oxygen vacancy, low-density amorphous InGaZnO4, 4.75 g/cc, O-In3Zn1 sites, averaged by r2SCAN (remark: a learned potential made the glass; not checked against measurements) -> energy relative to the average O site, charge +2 0.07 eV
O vacancy in amorphous In–Ga–Zn–O with a cation ratio In:Ga:Zn of 4:2:3, O-In3Zn1 sites, averaged by r2SCAN (remark: a learned potential made the glass; not checked against measurements) -> energy relative to the average O site, charge +2 0.01 eV
interstitial hydrogen in amorphous indium gallium zinc oxide (In:Ga:Zn = 2:1:3), averaged over O sites coordinated by 1 In, 1 Ga and 1 Zn by r2SCAN (remark: a learned potential made the glass; not checked against measurements) -> energy relative to the average O site, charge +1 -0.05 eV
an O vacancy in amorphous In-Ga-Zn oxide (In:Ga:Zn = 2:1:2), mean over O sites bonded to 2 In + 1 Zn by r2SCAN (remark: a learned potential made the glass; not checked against measurements) -> energy relative to the average O site, charge +2 -0.34 eV
a-In-Ga-O (In:Ga = 1:2) containing an H_i defect, averaged over O sites coordinated by 2 Ga by r2SCAN (remark: a learned potential made the glass; not checked against measurements) -> energy relative to the average O site, charge +1 -0.52 eV